ScOF (scandium oxyfluoride) in P4/mmm, #123 by r2SCAN+rVV10 → total magnetic moment per atom 0.00 μB/atom
Ta₂Te₂Se in P2₁/m, #11 by DFT (r2SCAN) → total magnetic moment per atom 0.00 μB/atom
zinc-blende aluminum antimonide by DFT (r2SCAN) → total magnetic moment per atom 0.00 μB/atom
SnGeO₄ in P2/c, #13 by r2SCAN+rVV10 → total magnetic moment per atom 0.00 μB/atom
CaLaGa₃S₇ in Cmm2, #35 by r2SCAN+rVV10 → total magnetic moment per atom 0.00 μB/atom
PTeSe₃ in P2₁/m, #11 by r2SCAN+rVV10 → total magnetic moment per atom 0.00 μB/atom
AuSn₃Se₂ in P3̄m1, #164 by r2SCAN+rVV10 → total magnetic moment per atom 0.00 μB/atom
Ag₈Se in I4/mmm, #139 by r2SCAN+rVV10 → total magnetic moment per atom 0.00 μB/atom
tau-boride Nb₂Co₂₁B₆ by DFT (r2SCAN) → total magnetic moment per atom 0.86 μB/atom
Ga₃Te₂S₂ in C2/m, #12 by DFT (r2SCAN) → total magnetic moment per atom 0.00 μB/atom
K2CuP in Cmcm by hybrid DFT (HSE06) → total magnetic moment per atom 0.00 μB/atom
Ni5GeAs in P4/mmm by DFT (r2SCAN) → total magnetic moment per atom 0.00 μB/atom
Nd₃NS₃ in Pnma, #62 by r2SCAN+rVV10 (remark: 4f moments left out) → total magnetic moment per atom 0.00 μB/atom
Fe₂Co₂Ge in R3̄m, #166 by DFT (r2SCAN) → total magnetic moment per atom 1.63 μB/atom
In₂Te₂Se in Cc, #9 by hybrid DFT (HSE06) → total magnetic moment per atom 0.00 μB/atom
Sc₃Te₄ in R3m, #160 by r2SCAN+rVV10 → total magnetic moment per atom 0.00 μB/atom
SrNd₄Si₃O₁₃ in P6₃, #173 by DFT (r2SCAN) (remark: 4f moments left out) → total magnetic moment per atom 0.00 μB/atom
zircon-type dysprosium arsenate by DFT (r2SCAN) (remark: 4f moments left out) → total magnetic moment per atom 0.00 μB/atom
chalcopyrite InGaP2 in I-42d by HSE06+D3 → total magnetic moment per atom 0.00 μB/atom
CaGe₃Se₄ in R3m, #160 by HSEsol → total magnetic moment per atom 0.00 μB/atom
MgTi₃Co₄ in Im3̄m, #229 by DFT (r2SCAN) → total magnetic moment per atom 0.24 μB/atom
Tl2Ti4O9 in C2/m by DFT (r2SCAN) → total magnetic moment per atom 0.00 μB/atom
La₄As₃S in Cmmm, #65 by r2SCAN+rVV10 → total magnetic moment per atom 0.00 μB/atom
Rb₂SnO₃ (rubidium stannate) in Cmcm, #63 by HSEsol → total magnetic moment per atom 0.00 μB/atom